When HfNiGa [No. 189] is calculated with r2SCAN, the density is 11.26 g/cm3, the energy relative to the most stable decomposition products is -65 meV per atom, the atomization energy per atom is 5.31 eV atom⁻¹ and the DOS at the Fermi level is 0.25 per eV per atom.
We ran vdW-DF-cx on CrTeSe4 [No. 10] and found that its magnetization M is 0.4 Bohr magnetons per atom.
We ran r2SCAN on Zr3MoN6 [No. 36] and found that its formation enthalpy is -1.4 eV atom⁻¹.
We ran PBEsol on a (100)-oriented surface of bcc vanadium and found that its γ_surf is 2.7 J m⁻². Experimentally, V (bcc, Im-3m) has a mean surface energy of 2.5 J/m².
When Y3Tl [No. 194] is calculated with r2SCAN, the mean atomic volume is 29 Å³ per atom.
We ran r2SCAN on the (110) surface of La4Ni3O10 [I4/mmm] and found that its γ_surf is 1.2 J m⁻².
We ran G₀W₀@r²SCAN on Ge2SiS6 [No. 72] and found that its one-shot GW band gap is 3.28 eV.
We ran r2SCAN on Pt5Cu2Sn [Pbam] and found that its compression modulus is 215 GPa.
We ran r2SCAN on Y5ZrN6 [No. 12] and found that its mean atomic volume is 14 Å³ per atom.
We ran HSE06 on bismuth oxyselenide [No. 139] and found that its calculated direct gap E_g^dir is 2.13 eV.
When ZrGeTe3 [No. 62] is calculated with r²SCAN+rVV10, the calculated band gap is 0.2 eV.
When Cu3Co9O16 [C222] is calculated with r²SCAN+U, the compression modulus is 212 GPa.
We ran r2SCAN on Y2PdGe [No. 11] and found that its formation enthalpy is -1.0 eV atom⁻¹.
When Ta4C3N [No. 221] is calculated with r2SCAN, the compression modulus is 344 GPa.
We ran r2SCAN on a (11-1)-oriented surface of SrPd6HgBi4 [No. 2] and found that its workfunction is 3.9 eV.
We ran r2SCAN on a (001)-oriented surface of Pr2Mo4O15 [No. 2] (remark: on (001), next to Mo, O and Pr) and found that its r2SCAN energy of H2 fragments coadsorbed on neighboring sites is 1.20 eV.